According to RPBE+D3, Al2AsSb (space group P-4m2) has a transverse speed of sound in a polycrystal of 2.941 km/s and an elastic Debye temperature of 327.2 K.

According to PBE, CoCu$_2$Al (space group Cmmm) has a formation energy of -0.05 eV per atom.

According to optB88-vdW, trigonal selenium (-3.6% (0001) biaxial strain, out-of-plane dimension fixed) has a lowest optical phonon at the zone centre (negative if imaginary) of 130.8 cm⁻¹.

At the PBEsol level, MoTiTe$_4$ (space group P4/mmm) (+1.5% (001) biaxial strain, out-of-plane dimension fixed) shows a density of states within about 0.2 eV of the Fermi level of 1.090 states/eV per atom, a spin polarisation near the Fermi level of 9.69 %, a largest spin moment on one atom of 1.381 μB, an energy relative to the unstrained cell of 4.594 meV/atom and a mean in-plane stress, positive in tension of 2.252 GPa.

According to PBEsol, In$_2$CS (space group P3m1) (+2% equibiaxial strain in (0001)) has a lattice constant a of 3.866 Å, a lattice constant c of 6.558 Å, a density of 5.355 g/cm³, a mean distance to the nearest neighbour of 2.286 Å, a shortest distance from S to its first shell of neighbours of 2.566 Å and a longest distance from S to its first shell of neighbours of 2.741 Å.

According to LDA, SrCu$_2$O$_2$ (space group I4$_1$/amd) (+3% equibiaxial strain in (001)) has a volume of 14.4 Å³ per atom.

According to HSE06@PBE, InGaAlP3 (space group P3m1) (-3% biaxial strain in the (0001) plane, other dimensions held) has a computed band gap of 1.79 eV.

At the MACE-MPA-0 (machine-learned potential) level, Sn$_2$SO$_3$ (space group R$\bar{3}$m) shows an elastic constant C44 of 36.69 GPa, a Poisson's ratio (Hill average) of 0.275, a longitudinal speed of sound in a polycrystal of 4.609 km/s, a transverse speed of sound in a polycrystal of 2.567 km/s and an elastic Debye temperature of 330.4 K.